DFT results

Compound & Symmetry & Case & Method & Result & lab value \\
\hline
HfTa2Ir9 & No. 123 & - & r²SCAN & interband ε2 (3 eV) 33; interband ε2 (5 eV) 14 & - \\
Sc6PdCu2 & Immm & - & r²SCAN & electrons per atom (filled shells, Sc 3d) 1.9; band centre from the Fermi level (filled shells, Sc 3d) -1.33 eV; electrons per atom (filled shells, Pd 4d) 9.3; band centre from the Fermi level (filled shells, Pd 4d) -3.61 eV; electrons per atom (filled shells, Cu 3d) 9.7; band centre from the Fermi level (filled shells, Cu 3d) -3.59 eV & - \\
Li2In2SiSe6 & No. 9 & - & r²SCAN+rVV10 & energy above hull 0.0 meV/atom; cohesive energy 3.58 eV/atom; density 4.47 g/cm³ & density 4.489 g/cm³ (monoclinic, from X-ray cell) \\
MoOF & No. 12 & - & r²SCAN+U+rVV10 shifted to the HSE06 gap & refractive index at 589 nm (nearly perpendicular to the bc plane) 2.03; refractive index at 589 nm (at 10° from c) 2.23; refractive index at 589 nm (along b) 2.28 & - \\
GaVO4 (gallium vanadate) & No. 12 & - & r²SCAN & theoretical least direct gap slope with log volume -0.46 eV; hydrostatic bulk modulus 151 GPa & - \\
Fe2PdO5 & No. 15 & - & r²SCAN+U & volume 10.6 Å³ per atom & - \\
Li4Nd3Ge4 & No. 71 & - & r²SCAN & shear modulus 48.2 GPa; Young's modulus 114 GPa; Poisson ratio 0.19; density 5.59 g/cm³; hydrostatic bulk modulus 60.6 GPa; universal anisotropy index 0.35 & - \\
Li2PbTa2O7 & No. 139 & - & r²SCAN & electrons per atom (filled shells, Pb 6s) 1.9; band centre from the valence band top (filled shells, Pb 6s) -5.31 eV; electrons per atom (filled shells, Pb 6p) 0.8; band centre from the valence band top (filled shells, Pb 6p) -3.30 eV; electrons per atom (filled shells, Ta 5d) 2.3; band centre from the valence band top (filled shells, Ta 5d) -3.95 eV & - \\
SmAuPb & No. 194 & - & r²SCAN & resistivity times mean free path along worst axis 45.0 ×10⁻¹⁶ Ω m² & - \\
C19H12ClF3O3 & No. 2 & - & r²SCAN+rVV10 & energy of formation -0.27 eV per atom & - \\
TlMnRuO6 & No. 149 & - & r²SCAN & energy above hull 0.0 meV/atom; cohesive energy 4.50 eV/atom; density 7.28 g/cm³; formation energy with spin-orbit coupling -1.303 eV/atom & - \\
MgNi3Ge2 & No. 194 & - & r²SCAN & plasma frequency 5.39 eV; rms Fermi velocity 5.49 ×10⁵ m/s; resistivity times mean free path 10.3 ×10⁻¹⁶ Ω m²; lowest plasma frequency 4.05 eV; highest plasma frequency 5.94 eV; resistivity times mean free path along best axis 8.97 ×10⁻¹⁶ Ω m² & - \\
Ba3NF3 & No. 11 & - & r²SCAN & electrons per atom (filled shells, Ba 5p) 5.9; band centre from the valence band top (filled shells, Ba 5p) -12.80 eV; electrons per atom (filled shells, N 2p) 4.8; band centre from the valence band top (filled shells, N 2p) -0.45 eV; electrons per atom (filled shells, F 2p) 5.7; band centre from the valence band top (filled shells, F 2p) -5.65 eV & - \\
AlPoCl & No. 58 & - & r²SCAN+rVV10 & hole mass (along c) 0.17 m_e; hole mass (along a) 1.0 m_e; hole mass (along b) 3.3 m_e & - \\
Sc4O5 & No. 87 & - & r²SCAN & plasma frequency 4.22 eV; rms Fermi velocity 4.92 ×10⁵ m/s; resistivity times mean free path 14.2 ×10⁻¹⁶ Ω m²; lowest plasma frequency 3.59 eV; highest plasma frequency 5.26 eV; resistivity times mean free path along best axis 9.55 ×10⁻¹⁶ Ω m² & - \\
Y2MnPt3Al4 & No. 115 & - & r²SCAN & states at the Fermi level 0.52 per eV per atom & - \\
CaAl9ZrO15(BO3) & P63/m & - & r²SCAN & gap slope with pressure 19.5 meV/GPa; theoretical gap slope with log volume -4.26 eV; hydrostatic bulk modulus 218 GPa & - \\
ZrNiIr & No. 194 & - & r²SCAN & states at Fermi level with spin-orbit coupling 0.56 per eV per atom; cohesive energy with spin-orbit coupling 6.22 eV/atom & - \\
FeRh2Pd & P4/mmm & - & r²SCAN & states at the Fermi level 1.16 per eV per atom & - \\
BiSbO3 & R-3 & - & r²SCAN+rVV10 & mean Bader basin volume (Bi) 18.7 Å³; mean Bader basin volume (Sb) 18.6 Å³; mean Bader basin volume (O) 13.6 Å³ & - \\
Sc3Zn2Al & No. 65 & - & r²SCAN & elastic constant (C44) 82.6 GPa; elastic constant (C55) 84.8 GPa; elastic constant (C66) 12.8 GPa & - \\
Hf2ON2 & P21/c & - & r²SCAN shifted to the HSE06 gap & refractive index at long wavelengths 2.62; electronic permittivity 6.84; refractive index at 589 nm 2.73; birefringence at long wavelengths 0.131; birefringence at 589 nm 0.148; Abbe number 19 & - \\
LiScHfO4 & No. 74 & - & r²SCAN & electron density of states mass 1.3 m_e; effective density of conduction states at 300 K 3.6e+19 per cm³; distance to the next conduction band 0.00 eV; hole mass 3.4 m_e; hole density of states mass 11 m_e; effective density of valence states at 300 K 8.8e+20 per cm³ & - \\
CdSb2S4 & No. 12 & - & r²SCAN+rVV10 & nearest neighbours (Sb–S) 2.49 Å; nearest neighbours (Cd–S) 2.68 Å & - \\
SrPbTe2 & No. 166 & - & r²SCAN+rVV10 & mean electron mass 0.28 electron masses & - \\
TlIn2GaCl6 & R3 & - & r²SCAN+rVV10 & energy above hull 104 meV/atom; cohesive energy 3.00 eV/atom; density 4.08 g/cm³; formation energy with spin-orbit coupling -1.125 eV/atom & - \\
Nb2BC & No. 63 & - & r²SCAN & shear modulus 171 GPa; Young's modulus 424 GPa; Poisson ratio 0.24; density 7.52 g/cm³; hydrostatic bulk modulus 272 GPa; universal anisotropy index 0.24 & - \\
ordered Na1.5Li0.5BiO3 & No. 12 & - & r²SCAN & electron mass (along b) 1.5 m_e; electron mass (at 20° from the normal to the bc plane) 3.4 m_e & - \\
RbRu(NH3)6(ClO4)2Cl2 & No. 148 & 99Ru nuclear gamma resonance (NGR) spectrum & r²SCAN+rVV10 & isomer shift against Ru metal (Ru) -0.39 mm/s; quadrupole coupling (Ru) 1.78 mm/s; field gradient Vzz (Ru) 22.9 ×10²¹ V/m²; field gradient's asymmetry (Ru) 0.00 & - \\
GdCuO2 & No. 194 & - & r²SCAN & mean spins with what they induce (Gd) 7 μB & - \\
Ti8Al4CO3 & No. 164 & - & r²SCAN & electrons per atom (filled shells, Ti 3d) 2.8; band centre from the Fermi level (filled shells, Ti 3d) -2.01 eV; electrons per atom (filled shells, Al 3p) 2.3; band centre from the Fermi level (filled shells, Al 3p) -2.97 eV; electrons per atom (filled shells, C 2p) 3.3; band centre from the Fermi level (filled shells, C 2p) -3.48 eV & - \\
Cd(NH3)2S & No. 15 & - & r²SCAN+rVV10 & energy of formation -0.41 eV per atom & - \\